- AlF(N(CH₃)₂)3(ads) on Al-terminated ZrAl₃(110) in the D0₂₃ structure: rev-vdW-DF2 shortest Al_ads–Al_surf distance 3.02 Å, closest N(ads)–Al(surf) contact 2.02 Å, longest Al–N bond in the adsorbed species 2.04 Å, longest C–N bond in the adsorbed species 1.50 Å, length of the Al–F bond in the adsorbed state 1.71 Å
- AlH(CH3) adsorbed on Al-terminated RuAl(100) precovered with 1.9 tmm per nm², 1.07 nm² cell, tmm: trimethylenemethane: rev-vdW-DF2 shortest Al_ads–Al_surf distance 2.56 Å, closest Al(ads)–Ru(surf) contact 2.59 Å, closest H(ads)–Al(surf) contact 1.75 Å, length of the Al–C bond in the adsorbed state 1.98 Å, length of the C–H bond in the adsorbed state 1.10 Å, length of the Al–H bond in the adsorbed state 1.75 Å